Calculations on BaSr3PBr5 (space group Imm2, No. 44) with r2SCAN (remark: doubtful: the cell and its end members may not have kept one structure) yield an enthalpy of mixing ΔH_mix from the C2/m end members Sr4PBr5 and Ba4PBr5 of -1.591 meV atom⁻¹.
Calculations on Ba2Sr2PBr5 (space group Immm, No. 71) with r2SCAN (remark: doubtful: the cell and its end members may not have kept one structure) yield an enthalpy of mixing ΔH_mix from the C2/m end members Sr4PBr5 and Ba4PBr5 of -13.76 meV atom⁻¹.
With optB88-vdW, we obtain for Ba3SrPBr5 (space group Imm2, No. 44) (remark: doubtful: it includes the strain energy of another functional's geometry) an enthalpy of mixing ΔH_mix from the C2/m end members Sr4PBr5 and Ba4PBr5 of -16.27 meV atom⁻¹.